| crystal | functional | interatomic distance from silicon to the sulfur atom of the leaving ligand in the reactant [Å] | Wiberg-Mayer bond order to the leaving group (total) | relaxed bond stiffness (inverse compliance) of the bond being cleaved [N/m] | QTAIM charge of the leaving ligand in the reactant [e] | electronic dissociation energy to unrelaxed fragments [kJ mol⁻¹] |
|---|---|---|---|---|---|---|
| gas-phase reaction SiCl2(SMe2) → SiCl2 + Me2S | PBE0-D3(BJ) | 2.447 | 0.59 | 55 | 0.12 | 100 |